Calculated properties

compound	case	theory	remark	isotropic ¹⁷⁷Hf hyperfine coupling a [MHz]	axial ¹⁷⁷Hf hyperfine coupling b (A∥ = a + 2b) [MHz]
m-hafnium oxide	interstitial nickel atom (Ni_i), charge -1, spin 1/2, about C1 symmetry, nucleus: Hf with 7 O at 2.10 to 2.29 Å and 1 Ni at 2.61 Å, 2.61 Å from the atom with the most spin	r2SCAN on HSE06 geometries	hardly checked against measurements for such a metal; this charge is never the stable one; the orbital term is left out, and may be large; the isotropic part lacks core polarization	-8.21	0.14